the reaction RuCp(CO)2* → RuCp(CO)* + CO* on Ru(10-11) by optB88-vdW//rev-vdW-DF2 (remark: this method puts whole depositions too far uphill) → reaction energy (each species adsorbed separately) -0.40 eV
the reaction MoH2Cp2* + O* → MoH2(cyclo[CCHCHCHCH])(Cp)* + OH* on Mo(321) by r2SCAN+rVV10//rev-vdW-DF2 (remark: this method puts whole depositions too far uphill) → reaction energy (each species adsorbed separately) -0.79 eV